We ran HSE06 on Sb<sub>Zn</sub> in zincblende ZnSe and found that its nearest-neighbor Sb-Se distance (charge state +2) is 2.62 Å, its antimony displacement from the lattice site in the +2 charge state is 0.02 Å, its nearest-neighbor Sb-Se distance (charge state +1) is 2.66 Å, its antimony displacement from the lattice site in the +1 charge state is 0.29 Å, its nearest-neighbor Sb-Se distance (charge state 0) is 2.67 Å and its antimony displacement from the lattice site in the 0 charge state is 0.90 Å.
When Sb on W's site in 2H-WSe2 (P63/mmc) is calculated with HSE06, the nearest-neighbor Sb-Se distance (charge state 0) is 2.60 Å, the antimony displacement from the lattice site in the 0 charge state is 0.30 Å, the nearest-neighbor Sb-Se distance (charge state -1) is 2.61 Å, the antimony displacement from the lattice site in the -1 charge state is 0.29 Å, the nearest-neighbor Sb-Se distance (charge state -2) is 2.65 Å and the antimony displacement from the lattice site in the -2 charge state is 0.17 Å.
When Sb on Se's site in wurtzite CdSe (P63mc) is calculated with HSE06, the nearest-neighbor Sb-Se distance (charge state +3) is 2.63 Å, the antimony displacement from the lattice site in the +3 charge state is 2.32 Å, the nearest-neighbor Sb-Cd distance (charge state 0) is 2.73 Å and the antimony displacement from the lattice site in the 0 charge state is 0.07 Å.
We ran r²SCAN+rVV10 on Sb<sub>Ge</sub> in cristobalite-like GeSe<sub>2</sub> (I-42d, no. 122) and found that its nearest-neighbor Sb-Se distance (charge state 0) is 2.59 Å, its antimony displacement from the lattice site in the 0 charge state is 0.34 Å, its nearest-neighbor Sb-Se distance (charge state -1) is 2.64 Å and its antimony displacement from the lattice site in the -1 charge state is 0.57 Å.
We ran HSE06 on Sb<sub>Se</sub> in monoclinic As<sub>2</sub>Se<sub>3</sub> (on the 4e site with 2 As neighbours at a mean 2.45 Å) and found that its nearest-neighbor Sb-Se distance (charge state +3) is 2.66 Å, its antimony displacement from the lattice site in the +3 charge state is 1.89 Å, its nearest-neighbor Sb-As distance (charge state +1) is 2.72 Å, its antimony displacement from the lattice site in the +1 charge state is 0.58 Å, its nearest-neighbor Sb-As distance (charge state 0) is 2.67 Å and its antimony displacement from the lattice site in the 0 charge state is 0.27 Å.